DFT results

[r2SCAN meta-GGA] aluminum arsenide (F-43m, #216), 90° Shockley partial, Burgers vector 1/6⟨112⟩, line along ⟨110⟩, glide plane (111), core structure: glide set, with the double-period reconstruction, dipole array with cores 20 Å apart (remark: not checked against measurements): smallest bond angle (at the Al core) = 92 degrees, largest bond angle (at the Al core) = 136 degrees, lowest change in an atom's Voronoi volume from the bulk (at the Al core) = -5.0 %, highest change in an atom's Voronoi volume from the bulk (at the Al core) = 8.1 %